- gaseous Cr(CO)3, name: tricarbonylchromium: PBE0-D3(BJ)//ωB97X-D3(BJ) (remark: a ground state's spin is unsure) adiabatic electron affinity (AEA) 1.39 eV
- phosphosilicate glass with one P to eight Si (modelled as Si32P4O74), reaction P-O + CH3OH → P-OCH3 + H-O of one molecule with one P-O bond, at one 1.59 Å bond picked for a low transition state, with the attacked P bonded to 4 O, and the leaving O to 1 P and 1 Si at an angle of 136° to the bond, at the transition state: r2SCAN+rVV10 (remark: the glass is a bond-switching model; the highest of 2 saddles; the H passes by way of another atom; a higher saddle may lie on the way) ν<sub>imag</sub> (rest of the glass frozen) 1057 cm-1, interatomic distance from the attacked P center to the leaving-group O 1.65 Å, P–O_mol distance at the attacked P 1.92 Å, interatomic distance between the reacting molecule's O and the migrating H 1.28 Å, O···H distance (leaving atom to transferred atom) 3.27 Å
- bare Ru(0001), band of the C-H stretch of CH2 bonded to C and two Ru (the lower in wavenumber of 2 such; 2 modes per cell) at the reacting site after the step Et* → CH2=CH2* + H* (earlier: Et is adsorbed alone), 1.0 nm² cell: rev-vdW-DF2 (remark: not checked against measurements; the product may have lower forms) absolute IR intensity A per cell (E-field perpendicular to the surface) 0.7 km/mol
- CdI2-type HfS<sub>2</sub>, silver atom occupying a hafnium lattice site (AgHf): DD-RSH-CAM (remark: a lower state may be missing) E<sub>ZPL</sub> (electron capture, initial charge -1) 1.16 eV, lattice reorganization energy λ (e⁻ capture, initial q = -1) 0.49 eV, ⟨ħω⟩ (e⁻ capture, initial q = -1) 28 meV, lower limit of the Huang-Rhys parameter for electron capture at q = -1 17.3, classical barrier for electron capture by multiphonon emission at a center of charge -1 0.22 eV, peak photon energy emitted if electron capture by the -1 charge state is radiative 0.66 eV